{"formula": "gas-phase reaction Cr(CO)5(PH3) → Cr(CO)5 + PH3", "xc": "PBE0-D3(BJ)", "Cr-P distance to the leaving ligand in the reactant [Å]": 2.313, "total Wiberg-Mayer bond order to the leaving ligand": 0.47, "relaxed force constant of the bond that breaks [N/m]": 141, "Bader charge on the leaving ligand in the reactant [e]": 0.12, "electronic dissociation energy to unrelaxed fragments [kJ/mol]": 171}